First-principles data

LDA on PBEsol geometries gives random substitution of nitrogen by hydrogen in Mo2N (I41/amd) (c = 3.1/100 per lattice site, or 9% relative to N sites only) (remark: the perfect host distorts too; even the perfect host changes shape in PBEsol, so it may not keep this structure) a density of states at the Fermi level of 0.56 states/(eV atom).

B2GP-PLYP-D3(BJ)//ωB97X-D3(BJ) predicts that the unimolecular gas-phase decomposition of GeH(OH) to GeH + OH (remark: not checked against measurements) has a bond dissociation energy at 0 K of 4.28 eV.